Calculated properties

Fe4Co (space group Fmmm, orthorhombic), (001) facet, 9.9 Å thin film by BEEF-vdW (remark: doubtful: it includes the strain energy of another functional's geometry) => specific surface energy 2.42 J/m²
TiMo2RuN4 (space group P-3m1, trigonal), (11-20) facet, 5.7 Å thin film by DFT (PBEsol) => specific surface energy 2.34 J/m²